Task: estimate the r2SCAN+rVV10 with HSE06 band edges result for 1L-MoS2 supported on In(101) (remark: this method failed a lab check: a barrier's change between two contacts, against spectra).
Answer: n-type Schottky barrier height 0.26 eV and p-type Schottky barrier height 1.818 eV

Q: What does r2SCAN with HSE06 band edges give for NiGe on InAlP2(110) (remark: this method failed a lab check: a barrier's change between two contacts on one III–V crystal; this method failed a lab check: a barrier's change between two nitrides or other such compounds on Si or Ge)?
A: The n-type Schottky barrier height is 0.97 eV and the p-type Schottky barrier height is 1.26 eV.

Task: estimate the r2SCAN+rVV10 with HSE06 band edges result for a TaB(010)/tetragonal PbTiO3(100) stack (remark: this method failed a lab check: a barrier's change between two metals on one substrate).
Answer: n-type Schottky barrier height 0.31 eV and p-type Schottky barrier height 2.55 eV

Q: What does r2SCAN with hybrid band edges give for Si0.9Hf0.1O2 on Ge (remark: a learned potential made the glass; this method failed its lab check)?
A: The conduction-band offset (Si0.9Hf0.1O2 minus Ge) is 4.403 eV and the valence-band offset (Ge minus Si0.9Hf0.1O2) is 4.111 eV.

Q: What does r2SCAN with HSE06 band edges give for ScGa on Si(001) (remark: this method failed its lab check)?
A: The n-type Schottky barrier height is 0.05 eV and the p-type Schottky barrier height is 1.07 eV.

Q: What does r2SCAN with HSE06 band edges give for the Rh2Si/AlGaN2(10-10) metal-semiconductor junction (remark: this method failed its lab check)?
A: The n-type Schottky barrier height is 2.04 eV and the p-type Schottky barrier height is 2.15 eV.

Q: What does r2SCAN with HSE06 band edges give for the ScIn3/AlAs(110) metal-semiconductor junction (remark: this method failed its lab check)?
A: The n-type Schottky barrier height is 0.77 eV and the p-type Schottky barrier height is 1.22 eV.

Q: What does r2SCAN+rVV10 with HSE06 band edges give for monolayer MoSi2N4 on Zn(0001) (remark: this method failed a lab check: a barrier's change between two contacts, against spectra)?
A: The n-type Schottky barrier height is 0.34 eV and the p-type Schottky barrier height is 2.037 eV.

Task: estimate the r2SCAN+rVV10 with HSE06 band edges result for a TiSi2(010) [Cmcm]/InP(110) stack (remark: this method failed a lab check: a barrier's change between two metals on one substrate).
Answer: n-type Schottky barrier height 0.45 eV and p-type Schottky barrier height 0.94 eV

Q: What does r2SCAN+rVV10 with HSE06 band edges give for P213 CoSi(100) on Pm-3m Ca3PN(100) (remark: this method failed a lab check: a barrier's change between two metals on one substrate)?
A: The n-type Schottky barrier height is 1.22 eV and the p-type Schottky barrier height is 0.40 eV.

Task: estimate the r2SCAN with HSE06 band edges result for the V/6H-SiC(000-1) metal-semiconductor junction (remark: this method failed its lab check).
Answer: n-type Schottky barrier height 0.76 eV and p-type Schottky barrier height 2.14 eV

Q: What does r2SCAN+rVV10 with HSE06 band edges give for a TaIr3(111)/ZnPdF6(01-12) stack (remark: this method failed a lab check: a barrier's change between two metals on one substrate)?
A: The n-type Schottky barrier height is 0.55 eV and the p-type Schottky barrier height is 3.35 eV.

Q: What does r2SCAN+rVV10 with HSE06 band edges give for 1L-SnS2 supported on Sn(101) (remark: this method failed a lab check: a barrier's change between two contacts, against spectra)?
A: The n-type Schottky barrier height is 0.199 eV and the p-type Schottky barrier height is 2.265 eV.

Q: What does r2SCAN+rVV10 with HSE06 band edges give for a ZrC(100)/ScPtSb(110) stack (remark: this method failed a lab check: a barrier's change between two metals on one substrate)?
A: The n-type Schottky barrier height is 0.69 eV and the p-type Schottky barrier height is 0.09 eV.

Q: What does r2SCAN with HSE06 band edges give for the TiOs/Ga2AsSb(001) metal-semiconductor junction (remark: this method failed its lab check)?
A: The n-type Schottky barrier height is 0.29 eV and the p-type Schottky barrier height is 0.12 eV.

Q: What does r2SCAN+rVV10 with HSE06 band edges give for a Ta3B2(100)/BaNiF6(11-20) stack (remark: this method failed a lab check: a barrier's change between two metals on one substrate)?
A: The n-type Schottky barrier height is 0.55 eV and the p-type Schottky barrier height is 3.43 eV.

Q: What does r2SCAN with HSE06 band edges give for the Ti5Si3/CdZnTe2(001) metal-semiconductor junction (remark: this method failed a lab check: a barrier's change between two contacts on one III–V crystal; this method failed a lab check: a barrier's change between two nitrides or other such compounds on Si or Ge)?
A: The n-type Schottky barrier height is 0.95 eV and the p-type Schottky barrier height is 0.52 eV.

Task: estimate the r2SCAN with HSE06 band edges result for the YB2/ZnSe(110) metal-semiconductor junction (remark: this method failed its lab check).
Answer: n-type Schottky barrier height 0.61 eV and p-type Schottky barrier height 1.68 eV

Task: estimate the r2SCAN+rVV10 with HSE06 band edges result for a PdGa(111)/InN(10-10) stack (remark: this method failed a lab check: a barrier's change between two metals on one substrate).
Answer: n-type Schottky barrier height -0.47 eV and p-type Schottky barrier height 1.16 eV

Q: What does r2SCAN with HSE06 band edges give for the CrP2/AlAs(110) metal-semiconductor junction (remark: this method failed its lab check)?
A: The n-type Schottky barrier height is 0.72 eV and the p-type Schottky barrier height is 1.28 eV.

Task: estimate the r2SCAN with HSE06 band edges result for the LaPt5/ZnTe(110) metal-semiconductor junction (remark: this method failed its lab check).
Answer: n-type Schottky barrier height 1.11 eV and p-type Schottky barrier height 0.85 eV

Q: What does r2SCAN+rVV10 with HSE06 band edges give for Nb(110) deposited on YTaO4(010)?
A: The n-type Schottky barrier height is 1.09 eV.

Task: estimate the r2SCAN+rVV10 with HSE06 band edges result for a Zr2InN(0001)/CoAsS(010) stack (remark: this method failed a lab check: a barrier's change between two metals on one substrate).
Answer: n-type Schottky barrier height 0.63 eV and p-type Schottky barrier height 1.16 eV

Task: estimate the r2SCAN+rVV10 with HSE06 band edges result for P4/mmm TiAl(101) on Cm AlGa3N4(010) [wurtzite (11-20)] (remark: this method failed a lab check: a barrier's change between two metals on one substrate).
Answer: n-type Schottky barrier height 1.40 eV and p-type Schottky barrier height 2.33 eV

Task: estimate the r2SCAN with HSE06 band edges result for the CuTe/3C-SiC(001) metal-semiconductor junction (remark: this method failed its lab check).
Answer: n-type Schottky barrier height 0.07 eV and p-type Schottky barrier height 2.15 eV

Q: What does r2SCAN with hybrid band edges give for La0.8Mg0.2O1.4 on Ga2AsSb (remark: a learned potential made the glass; this method failed its lab check)?
A: The conduction-band offset (La0.8Mg0.2O1.4 minus Ga2AsSb) is 2.457 eV and the valence-band offset (Ga2AsSb minus La0.8Mg0.2O1.4) is 2.331 eV.

Q: What does r2SCAN+rVV10 with HSE06 band edges give for Ni(001) deposited on baddeleyite-structured HfO2(−111)?
A: The n-type Schottky barrier height is 2.06 eV.
In the lab, Ni on HfO2 shows a Schottky barrier for electrons of 3.4 eV (ALD film on (100) Si, internal photoemission).

Task: estimate the r2SCAN with hybrid band edges result for Ta0.6Ca0.4O1.9 on GaN (remark: a learned potential made the glass; this method failed a lab check: barrier for electrons).
Answer: conduction-band offset (Ta0.6Ca0.4O1.9 minus GaN) 1.803 eV

Q: What does r2SCAN with hybrid band edges give for Y0.6Er0.4O1.5 on 4H-SiC (remark: a learned potential made the glass; this method failed a lab check: barrier for electrons; 4f levels left out)?
A: The conduction-band offset (Y0.6Er0.4O1.5 minus 4H-SiC) is -0.072 eV.

Task: estimate the r2SCAN with HSE06 band edges result for the BeAu/AlGaN2(000-1) metal-semiconductor junction (remark: this method failed its lab check).
Answer: n-type Schottky barrier height 2.04 eV and p-type Schottky barrier height 2.14 eV

Task: estimate the r2SCAN+rVV10 with HSE06 band edges result for In(101) on ZrO2(−111) (baddeleyite structure).
Answer: n-type Schottky barrier height 1.08 eV

Q: What does r2SCAN with hybrid band edges give for amorphous Si0.8Tm0.2O1.9 on In2AsP (remark: a learned potential made the glass; this method failed its lab check; 4f levels left out)?
A: The conduction-band offset (Si0.8Tm0.2O1.9 minus In2AsP) is 4.36 eV and the valence-band offset (In2AsP minus Si0.8Tm0.2O1.9) is 3.303 eV.